First-principles data

formula; symmetry; method; remark; result
rhombohedral tricalcium silicate; -; r2SCAN; signs depend on the cell's orientation; "second harmonic generation (SHG) coefficient d33 -1.17 pm/V; second harmonic generation (SHG) coefficient d31 0.79 pm/V; second harmonic generation (SHG) coefficient d22 0.41 pm/V"
tetragonal CaGeN2; I-42d; r2SCAN; signs depend on the cell's orientation; second harmonic generation (SHG) coefficient d14 8.21 pm/V